First-principles data

disilicon dinitride oxide (Cmc2₁, No. 36), Sc substituting for Si, in its lowest form at each charge
functional: r²SCAN
remark: not checked against measurements
V_rel (q = 0): 13.1 Å3

(Sr, Hf) co-substituted perovskite CaTiO₃ (4 Sr on Ca sites and 4 Hf on Ti sites per 8 formula units), one quasi-random cell, stress-free, space group P1
functional: DD-PBE0 on r²SCAN+rVV10 geometries
remark: not checked against measurements
theoretical VBM–CBM gap: 4.52 eV

wurtzite aluminum nitride, defect pair of Be substituting for Al and Sc substituting for Al, charge +1, spin 1, about C1 symmetry, nucleus: Al with 4 N at 1.87 to 1.89 Å, 1.89 Å from the atom with the most spin
functional: r²SCAN on HSE06 geometries
²⁷Al C_Q: 4.47 MHz
spin-up minus spin-down electron count in the atom's Voronoi cell: -0.003 electrons

α-cristobalite SiO2(101) with 4.9 single silanols per nm², band of the bend of OH bonded to Si (mixed with the Si-O stretch of OH bonded to Si; motion of the slab's own bonds; the higher in wavenumber of 2 such; one mode per cell) at the reacting site after the step O-SiMe3* + [AlMe2(OiPr)]2 → O-Al2Me3(OiPr)2* + SiMe4 (earlier: SiMe3(NMe2) binds at O-H and loses NMe2 as HNMe2), 1.6 nm² cell
functional: r²SCAN+rVV10
remark: the product may have lower forms
share of the assigned vibration in the band: 43 %

ligand redistribution SiF(CH₃)₃(g) + Al(CH₃)₃(g) → Si(CH₃)₄(g) + Al(CH₃)₂F(g)
functional: ωB97X-D3(BJ)
ΔS_rxn at 298 K and 1 bar: -10.1 J/(mol K)
ΔZPE_rxn: 3.9 kJ mol⁻¹

aqueous cleavage of the Si-Si bond of SiH(OSiH3)2-SiH3 (a cluster model of silicon's native oxide) by HF with H3O⁺, 3 further explicit waters, etchant at 1 mol/L, its parts already together, associative path
functional: ωB97M-V/SMD//B3LYP-D4
remark: this method missed its lab check
E_el(reactant complex) − E_el(separated reactants): -30.1 kJ mol⁻¹
E_el(TS1) − E_el(separated reactants) for Si–F bond formation with 2 H transfers: -6.8 kJ mol⁻¹
adduct-intermediate electronic energy measured from the reactants at infinite separation: -11.6 kJ mol⁻¹
TS2 electronic energy relative to separated reactants (Si-Si bond breaking, H transfer): 44.1 kJ mol⁻¹
E_elec(PC) rel. to isolated reactants: -165.4 kJ mol⁻¹

amorphous Ga-Zn oxide (Ga:Zn = 1:5), O atom (bonded to 4 Zn; 3.25 Å from the defect) at an O vacancy (charge 0; the missing O was bonded to 4 Zn; nearest metals Zn at 1.6 Å, Zn at 1.7 Å, Zn at 1.7 Å, Zn at 2.0 Å and Zn at 3.1 Å)
functional: HSE06 on r²SCAN geometries
remark: such values missed their lab check; a learned potential made the glass
C_Q(¹⁷O): 2.71 MHz

GaP (F-43m) with a substitutional carbon concentration of 1.5×10²¹ cm⁻³ (6.25% of the gallium sublattice), periodic array of neutral dopants, at the undoped r2SCAN lattice, no spin-orbit coupling
functional: TASK on r²SCAN geometries
remark: not checked against measurements; one dopant per cell can't show mixed charge states
free carriers per dopant in the host bands: 0.00